HSE06 gives Ba10LaMg (I4/mmm) (remark: doubtful: it relaxed to a cell whose proportions differ from the given one's by over 8%) a calculated VBM–CBM gap of 0.0 eV.
PBEsol predicts that KAlS₂ (No. 122) has an average volume per atom of 25 Å3/atom.
r2SCAN predicts that MgTiIrZn (F-43m) has an average volume per atom of 15 Å3/atom.
MGGAC predicts that TlPbTeCl (No. 160) has a m_h* (harmonic average over directions) of 0.349 m0.
HSE06 gives MgB2SeS3 (Cm) (+2.25% biaxial strain in the (100) plane, other dimensions held) a minimum optical phonon frequency ω_min at the Γ point (imaginary modes negative) of 104.0 1/cm.
PBEsol predicts that Mg₄As₂O (No. 139) has a minimum optical phonon frequency ω_min at the Γ point (imaginary modes negative) of 117.0 1/cm, a ⟨ε_∞⟩ of 9.867 and a n_avg (long-wavelength limit, mean over directions) of 3.141.
PET-OMAD-S (machine-learned potential) gives BeHgZnS₃ (No. 44) (ε_biax = -1.5% in the (100) plane) an average volume per atom of 19 Å3/atom.
rVV10 gives ZrSnPtS6 (P3m1) a m_h* (harmonic average over directions) of 1.342 m0, a Hill-averaged shear modulus G_H of 25.65 GPa, a Hill-averaged Young's modulus of 64.14 GPa, a single-crystal elastic constant C11 of 142.7 GPa and a single-crystal elastic constant C12 of 37.24 GPa.
PBEsol predicts that CaVB₄ (No. 191) (in the unit cell of CaNbB₄) has an intrinsic resistivity at 300 K of 25 micro-ohm cm.
r2SCANh gives LiMgZrAu (No. 216) a calculated smallest direct gap of 0.827 eV.
PBEsol gives Pt4Pd6LiNi (I4/mmm) (remark: without LO-TO splitting) an ω_max(Γ) of 449 1/cm.
r2SCAN predicts that MgCu (No. 63) has an average volume per atom of 16 Å3/atom.
PET-OMat-S (machine-learned potential) predicts that MgAgCu₂ (No. 123) has an average volume per atom of 15 Å3/atom.
PET-OMAD-S (machine-learned potential) gives Sr₂GeSe₄ (No. 40) (ε_biax = -1.5% in the (001) plane) an energy relative to the unstrained structure of 1.829 meV per atom and an average in-plane normal stress (+ tensile, − compressive) of -0.704 GPa.
HSE06 gives Cu₄As (No. 87) (+1.2% uniaxial strain parallel to [110]) a calculated VBM–CBM gap of 0.0 eV.
r2SCAN gives CdHg₂ZnTe₄ (No. 8) a m_h* (harmonic average over directions) of 0.089 m0.
r2SCAN gives PdAl (No. 59) an average volume per atom of 15 Å3/atom.
PBEsol gives Ge₃C (No. 160) a minimum optical phonon frequency ω_min at the Γ point (imaginary modes negative) of 77.76 1/cm, a phonon-limited in-plane resistivity ρ_ab at 300 K of 43.21 micro-ohm cm, a ρ_ph(300 K) along c of 169.4 micro-ohm cm, a λ_e-ph of 0.290 and an electron mean free path (EMFP) at 300 K of 8.590 nm.
PBEsol predicts that magnesium cyanamide (No. 166) (+1% uniaxial strain parallel to [0001]) has a calculated smallest direct gap of 4.539 eV.
MS2 gives Cs₂PdTe₂ (No. 71) a calculated smallest direct gap of 1.631 eV.
r2SCAN gives KZn₂BSe₃Cl₂ (No. 155) an average volume per atom of 26 Å3/atom.
HSE06 predicts that HfZr₂N₄ (No. 8) has a calculated VBM–CBM gap of 1.8 eV.
LDA predicts that TiIr₂In (No. 225) has an average volume per atom of 15 Å3/atom.
PBEsol predicts that magnesium chromate (No. 141) has an electron band mass of 1.45 m0.
AM05 predicts that MgLa₂ (No. 63) (ε_biax = +1% in the (001) plane) has a near-Fermi-level density of states (DOS, window half-width ≈ 0.2 eV) of 1.190 states/eV per atom.
LDA+U gives LaPtSn2Si (I4mm) an average volume per atom of 22 Å3/atom.
r2SCAN gives Pb₂Sn₃HgSe₆ (No. 8) an average volume per atom of 29 Å3/atom.
HSE12s+SOC predicts that LaPd4Au (Cmmm) (on the lattice of LaPd4Cu) has a near-Fermi-level density of states (DOS, window half-width ≈ 0.2 eV) of 0.206 states/eV per atom.
r2SCAN gives Rb2Sb2SSe3 (P1) a m_h* (harmonic average over directions) of 1.960 m0.
MACE-MPA-0 (machine-learned potential) predicts that CdPb2S3 (Immm) (on the lattice of MgPb2S3) has a minimum optical phonon frequency ω_min at the Γ point (imaginary modes negative) of 23.16 1/cm.
PBEsol gives BaMgAg₂In (No. 119) a single-crystal elastic constant C33 of 66.41 GPa, a single-crystal elastic constant C44 of 20.85 GPa, a ħω_p (directional average) of 4.788 eV, an ab-plane unscreened plasma frequency of 5.188 eV, a Drude plasma energy ħω_p along the c axis of 3.868 eV and a (ρλ)_avg over directions of 15.30 10⁻¹⁶ Ω m².
HSE06+D3 gives alpha-nitrogen (No. 205) (P = 1.5 GPa) a lattice parameter a of 5.200 Å, a ρ of 1.323 g/cm3, an average nearest-neighbor distance of 1.101 Å, a distance from nitrogen to the closest atom in its first coordination shell of 1.101 Å, a maximum first-shell bond length around nitrogen of 1.101 Å and a ΔV/V_0 of -17.53 %. In the lab, N2 (solid, Pa-3) at ambient pressure shows a density of 1.03 g/cm³ (corrected to 0 K). In the lab, N2 (α, cubic, Pa-3) at ambient pressure shows a = 5.67 Å.